Calculated properties

HSEsol gives H2 Na2 O1 Se1 (#6) (under 4 GPa pressure) a computed minimum direct band gap of 3.969 eV.
PW91 gives MgCu2-type SrAl2 (Fd-3m) a ΔHf of -0.34 eV atom⁻¹.
DFT-PBE predicts that the Ti-Ta-Fe compound TiTaFe6 (#194) has a computed E_CBM − E_VBM over the mesh k-points only (may exceed the true Eg, taken as 0 if below 0.1 eV) of 0.00 eV.
DFT-PBE gives fluorite-type Al2Cu (Fm-3m) (-1.5% biaxial strain in the (001) plane) (remark: without LO-TO splitting) a highest phonon wavenumber at q = 0 (without LO–TO splitting) of 295 cm⁻¹.
DFT-PBEsol predicts that MnCuSb (F-43m) (remark: not the ground state) has a cell volume per atom of 17.8 Å^3/atom.
DFT (r2SCAN) predicts that MnHgF4 (manganese mercury fluoride) (#140) has a net magnetization of 0.00 Bohr magnetons per atom.
SevenNet-0 (machine-learned potential) gives Ge2 Mg1 O6 Zn1 (#146) a cell volume per atom of 10.2 Å^3/atom.
MACE-MPA-0+D3(BJ) (machine-learned potential) predicts that HfZrTi2O8 (hafnium zirconium titanium oxide) (#6) has a cell volume per atom of 19.2 Å^3/atom.